Computed values

Formula, Space group, System, Method, Remark, Substitution energy [eV]
orthorhombic zinc germanium dinitride, Pna21, "tin substituting for germanium (SnGe), substituted fraction x = 1/8", PET-OMat-S (machine-learned potential), -, 1.16
CdI2-type hafnium(IV) telluride, -, "bromine substituting for tellurium (BrTe), substituted fraction x = 1/18", PET-MAD-S 1.6 (machine-learned potential), doubtful: it includes the strain energy of another functional's geometry, -0.88
BaIn2O4, I41/amd, "fluorine substituting for oxygen (FO), substituted fraction x = 1/16", DFT-HSE06, doubtful: it includes the strain energy of another functional's geometry, -0.32
fluorite-type PtSn2, -, "iron substituting for tin (FeSn), substituted fraction x = 1/16", DFT (LDA), doubtful: it includes the strain energy of another functional's geometry, 1.54
Al4Hf2ZrC6, R3m, "nitrogen substituting for carbon (NC) (site 2 of 6), substituted fraction x = 1/24", DFT-r2SCAN, -, -3.36
trititanium aluminide (Ti3Al), I4/mmm, "lead substituting for aluminum (PbAl), substituted fraction x = 1/9", DFT (LDA), doubtful: it includes the strain energy of another functional's geometry, 0.57
ThPbI6, P-31c, "sulfur substituting for iodine (SI), substituted fraction x = 1/24", DFT-r2SCAN, -, 1.87
4Hb-tantalum disulphide, -, "vanadium substituting for tantalum (site 1 of 2), substituted fraction x = 1/12", DFT-PBEsol, doubtful: it includes the strain energy of another functional's geometry, 0.47
Zr6TiC7, C2/m, "scandium substituting for zirconium (ScZr) (site 1 of 3), substituted fraction x = 1/18", PET-OMAD-S (machine-learned potential), -, 1.13
Cu2CdSiS3Te, Cm, "bismuth substituting for sulfur (BiS) (site 1 of 2), substituted fraction x = 1/12", PBEsol+D3(BJ), doubtful: it includes the strain energy of another functional's geometry, 2.76
MgAu5Bi, P4/mmm, "lithium substituting for gold (LiAu) (12-fold site), substituted fraction x = 1/20", OFR2, doubtful: it includes the strain energy of another functional's geometry, -0.66
InSbSe3, -, "mercury substituting for indium (HgIn) in a sheet, substituted fraction x = 1/4", DFT-r2SCAN, -, 1.48